Al2NiPt [I-4m2] by SCAN (remark: doubtful: it includes the strain energy of another functional's geometry) => enthalpy of formation -0.96 eV atom⁻¹
NiCu6Ge [P-6m2] by RPA@r2SCAN => enthalpy of formation 0.01 eV atom⁻¹